Calculated properties

1. Fm-3m BaF2(111) on P-3m1 CaI2(0001): r2SCAN+rVV10 work of separation 0.259 J/m², shortest distance across 3.64 Å, interface dipole -0.00927 eV
2. Pm-3m NbRh3(110) on Cc Cu2GeS3(010): r2SCAN+rVV10 shortest distance across 2.35 Å, interface dipole -0.911 eV
3. tetragonal InGaP2(100) [zincblende (110)]/orthorhombic CaTiO3(001): r2SCAN+rVV10 work of separation 1.15 J/m², shortest distance across 2.22 Å, interface dipole 1.19 eV
4. tetragonal NbRu(101)/orthorhombic GeSe(100): r2SCAN+rVV10 shortest distance across 2.41 Å, interface dipole 0.376 eV
5. Be2MgTe3 [Cmc2_1, no. 36]: DFT (r2SCAN) bulk modulus 51 GPa
6. interface of Ga0.8125Al0.1875N with In0.125Al0.5Ga0.375N on a (0001) Ga0.8125Al0.1875N substrate: HSE06 with spin–orbit coupling electron barrier from the first layer into the second -0.0639 eV, computed first layer's gap 3.60 eV, computed second layer's gap 3.52 eV
7. hexagonal C(0001)/cubic Rb2S(110), fit 3: r2SCAN+rVV10 shortest distance across 3.38 Å, interface dipole 0.948 eV
8. hexagonal Nb2AlC(0001)/TiSi2(010) (Fddd), fit 2: r2SCAN+rVV10 work of separation 4.28 J/m², shortest distance across 2.52 Å, contact potential 0.399 eV
9. cubic Ag(100)/tetragonal Rb2HgO2(001), fit 2: r2SCAN+rVV10 (remark: this method failed a lab check: work of separation) work of separation 0.299 J/m²
10. Zn2AsI [I-42d, no. 122]: hybrid DFT (HSE06) computed least direct gap 2.30 eV, computed band gap with spin-orbit coupling 2.10 eV
11. tetragonal ThCl4(001)/cubic Si(100), fit 2: r2SCAN+rVV10 shortest distance across 2.25 Å, interface dipole 0.326 eV
12. amorphous Al0.9Ga0.1O1.5–GaN interface: dielectric-dependent PBE0 (remark: a learned potential made the glass) computed insulator gap 6.80 eV
13. hexagonal Ti(10-10) contact on monoclinic ZrO2(110): r2SCAN+rVV10 with HSE06 band edges (remark: this method failed a lab check: a barrier's change between two metals on one substrate) electron barrier 1.18 eV, hole barrier 4.02 eV
14. cubic Al(110)/cubic Mg2Ge(111): r2SCAN+rVV10 (remark: this method failed a lab check: work of separation) work of separation 1.09 J/m²
15. trigonal SnS2(0001) with a hexagonal BN(0001) overlayer: r2SCAN+rVV10 with HSE06 band edges valence offset (film less substrate) 0.826 eV, conduction offset (film less substrate) 4.06 eV
16. Fm-3m Ag(110) on Cmcm InPO4(112), fit 2: r2SCAN+rVV10 (remark: this method failed a lab check: work of separation) work of separation 0.917 J/m²